Simulation summary

formula, space group, theory, average distance from the Cs site to its 2 nearest neighbors [Å]
Zn3NaCsO4, Cm, DFT (r2SCAN), 2.969